{"compound": "GaAlB2N4", "space_group": "R3m", "system": "-1% biaxial strain in the (0001) plane", "method": "HSE06", "calculated min. direct gap [eV]": 4.984}
{"compound": "AgBaSeF", "space_group": "P4/nmm, No. 129", "system": "uniaxially strained by +3% along [100], zero transverse strain", "method": "HSE06", "remark": "without LO-TO splitting", "highest Γ-point phonon frequency [cm^-1]": 252}
{"compound": "Hg4BeTe5", "space_group": "I-4, No. 82", "method": "HSE06", "formation energy per atom [eV/atom]": -0.31}
{"compound": "half-Heusler CuMgSb", "method": "r²SCAN", "density of states N(E) averaged over approximately EF ± 0.2 eV [states/eV per atom]": 0.099}